First-principles data

Calculations on K3SbSe4 in #161 with r²SCAN+rVV10 yield a density of 3.66 g/cm³, an energy above competing phases of -29 meV/atom and a cohesive energy of 3.07 eV/atom.
Calculations on URhGa in #189 with r2SCAN yield a density of 12.11 g/cm³, an energy above competing phases of -68 meV/atom, a cohesive energy of 5.27 eV/atom and a states at Fermi level of 0.78 per eV per atom.
Calculations on Sr3LaZnRuO8 in #38 with r²SCAN+rVV10 yield a density of 6.02 g/cm³, an energy above competing phases of -15 meV/atom and a cohesive energy of 5.56 eV/atom.
Calculations on Li4Zr3O8 in #13 with r²SCAN+rVV10 yield a density of 4.44 g/cm³, an energy above competing phases of 56 meV/atom and a cohesive energy of 6.25 eV/atom.
Calculations on Ti2ZnC in P63/mmc with LDA yield a density of 5.53 g/cm³, an energy above competing phases of 73 meV/atom and a states at Fermi level of 0.69 per eV per atom.
Calculations on TiSn7O16 in #71 with r2SCAN yield a density of 6.60 g/cm³, an energy above competing phases of 15 meV/atom and a cohesive energy of 5.04 eV/atom.
With r²SCAN+U, we obtain for FeSbO4 in #65 a density of 6.01 g/cm³ and an energy above competing phases of -75 meV/atom. Measurements on FeSbO4 (rutile, P42/mnm) find a density of 6 g/cm³ (powder).
Calculations on Ac2Au2Pb in #127 with r2SCAN yield a density of 11.76 g/cm³, an energy above competing phases of -27 meV/atom, a cohesive energy of 4.22 eV/atom and a states at Fermi level of 0.48 per eV per atom.
With r2SCAN, we obtain for MnNi3Ge2 in #11 a density of 8.29 g/cm³, an energy above competing phases of 28 meV/atom, a cohesive energy of 4.43 eV/atom and a states at Fermi level of 0.51 per eV per atom.
With r2SCAN, we obtain for ErVO4 in #88 a density of 6.80 g/cm³ and an energy above competing phases of 23 meV/atom.
Calculations on MgAl10O16 in R3m with HSE06 yield a density of 3.65 g/cm³ and an energy above competing phases of 28 meV/atom.
With r²SCAN+rVV10, we obtain for Li3Mg in #25 a density of 0.91 g/cm³, an energy above competing phases of 5 meV/atom, a cohesive energy of 1.69 eV/atom and a states at Fermi level of 0.37 per eV per atom.